transition-state theory on HSE06-D3(BJ)//r2SCAN+rVV10 predicts that the reaction GeH4(g) + H* → GeH3* + H2(g) (exchange with a surface group; the two bonds swap partners) at a surface Si atom on hydrogen-covered silicon (001)-2×1 surface with its in-plane lattice parameter changed by −3.0% (2.22 nm² slab cell) (remark: not checked against measurements; a lower path may exist) has a common logarithm of the barrier-crossing frequency per free site, in s⁻¹, from the gas at 1 Torr and 400 °C of -14.0, a common logarithm of the barrier-crossing frequency per free site, in s⁻¹, from the gas at 1 Torr and 600 °C of -9.9, a common logarithm of the barrier-crossing frequency per free site, in s⁻¹, from the gas at 1 Torr and 800 °C of -7.3, a common logarithm of the barrier-crossing frequency per free site, in s⁻¹, from the gas at 1 Torr and 1000 °C of -5.4, a log10[k(400 °C)/s⁻¹], starting from the adsorbed state of -6.7 and a log10[k(600 °C)/s⁻¹], starting from the adsorbed state of -2.4.